Simulation summary

Task: estimate the r2SCAN+U result for trigonal MgMnTeO₆ (P312, #149).
Answer: rigidity modulus 78 GPa and modulus of elasticity 196 GPa

Q: What does r2SCAN+rVV10 give for orthorhombic NaC₂H (Pbcm, #57)?
A: The V/N is 11.8 Å³ per atom.

Task: estimate the r²SCAN result for rhombohedral KHfAsSe (R3m, #160).
Answer: net magnetization 0.00 Bohr magnetons per atom

Task: estimate the RPBE result for monoclinic NiIn (C2/m, #12) (slab: large).
Answer: ΔE_H (RPBE) -0.54 eV

Q: What does r²SCAN give for tetragonal K₂Ag₂PdTe₃(001) (P4/nmm, #129)?
A: The E_ads(O) from r2SCAN is 1.66 eV.

Task: estimate the PBEsol result for the (111) surface of TaNi2Ru (P4/mmm) (no spin).
Answer: E_vac − EF 5.00 eV

Q: What does r2SCAN+U give for monoclinic Cu₃Ga₂IrO₆ (C2/m, #12)?
A: The formation energy per atom is -1.28 eV/atom.

Task: estimate the r²SCAN result for triclinic Mg₇MnInGa₇Al₈O₃₂ (P1, #1).
Answer: rigidity modulus 107 GPa and modulus of elasticity 273 GPa

Q: What does r2SCANh give for monoclinic Mg₁₆ReSb₇N₂₄ (Pm, #6)?
A: The net magnetization is 0.00 Bohr magnetons per atom.

Q: What does HSEsol give for NaMg15Zn15GaTe32 (P1)?
A: The net magnetization is 0.00 Bohr magnetons per atom.

Task: estimate the r2SCANh result for triclinic Sr₂₃CePoTe₇O₄₈ (P1̄, #2) (remark: with spin-orbit coupling).
Answer: signed distance to the hull of all other phases (positive above) 26 meV per atom

Q: What does vdW-DF-cx give for BiSbSeS2 (Pnma)?
A: The ρ_calc is 6.23 g/cc and the signed distance to the hull of all other phases (positive above) is 14 meV per atom.

Q: What does HSE06 give for Hf7SnO16 (P1)?
A: The calculated band-gap energy is 5.03 eV.

Task: estimate the r2SCAN+rVV10 result for monoclinic Hg₃O₂Cl₂ (P2₁/c, #14).
Answer: calculated minimum direct band gap 1.94 eV and calculated band gap with SOC 1.94 eV

Task: estimate the r²SCAN result for a neutral S vacancy in monoclinic Rb₃Ac₂AuS₄ (P2₁/c, #14) (S-rich).
Answer: ΔEf 5.15 eV

Task: estimate the r2SCAN+rVV10 result for orthorhombic In₈Al₈SbAs₁₅ (P222₁, #17).
Answer: bulk modulus B0 67 GPa

Q: What does RPBE give for B20 RhSi (P2₁3, #198) (remark: +3.02 eV on another face)?
A: The ΔE_C (RPBE) is 3.41 eV.

Q: What does r2SCANh give for triclinic Cu₅GaSi₂Se₈ (P1, #1)?
A: The calculated band gap with SOC is 0.75 eV, the ρ_calc is 5.31 g/cc and the signed distance to the hull of all other phases (positive above) is 27 meV per atom.

Task: estimate the r²SCAN result for V3W2Re2Os2Al (I4/mmm).
Answer: V/N 14.2 Å³ per atom

Task: estimate the r²SCAN result for orthorhombic WMo₃N₄ (Cmc2₁, #36).
Answer: rigidity modulus 205 GPa and modulus of elasticity 514 GPa

Task: estimate the r²SCAN result for the (01-1) surface of In2Ga13SbO24 (P1).
Answer: γ_surf 0.69 J/m^2

Task: estimate the r2SCAN+rVV10 result for monoclinic Pb₂AcIClF₅(101̄) (C2, #5).
Answer: γ_surf 0.54 J/m^2

Task: estimate the r²SCAN result for YHfPt6 (R-3m).
Answer: ρ_calc 17.98 g/cc, signed distance to the hull of all other phases (positive above) 1 meV per atom, cohesive energy 6.69 eV/atom and total DOS at the Fermi energy 0.42 per eV per atom

Task: estimate the r²SCAN result for monoclinic Mo₅TcGe₆Si₆ (P2/c, #13).
Answer: net magnetization 0.00 Bohr magnetons per atom

Q: What does r²SCAN give for Ho2Cu3ScO6 (P63/mcm)?
A: The signed distance to the hull of all other phases (positive above) is 33 meV per atom.

Task: estimate the r²SCAN result for MoCr2C2 (Cmcm).
Answer: V/N 10.3 Å³ per atom

Q: What does r2SCAN+U give for BaCu2O4 (P4/mbm)?
A: The formation energy per atom is -1.36 eV/atom.

Task: estimate the r²SCAN result for monoclinic Sr₂₁B₆N₂₀ (Pm, #6).
Answer: V/N 17.9 Å³ per atom

Q: What does r2SCAN+rVV10 give for Ca3EuSe2S2 (I4/mmm) (remark: the magnetic order is undecided)?
A: The site magnetic moment (max.) is 6.78 μ_B, the μ0M is 0.41 T, the absolute spin polarisation at the Fermi level is 92 % and the FM stabilisation energy against the most favourable competing order is 2 meV per magnetic atom.

Task: estimate the RPBE result for ThCr2Si2-type SmCo₂P₂(001).
Answer: ΔE_H (RPBE) -0.49 eV, ΔE_N (RPBE) -0.50 eV and RPBE adsorption energy of H relative to that of N 0.01 eV

Q: What does r2SCAN+rVV10 give for Bi12AlO20 (I23)?
A: The V/N is 15.3 Å³ per atom.

Q: What does r²SCAN give for B20 MnSi (P213)?
A: The rigidity modulus is 106 GPa and the modulus of elasticity is 268 GPa.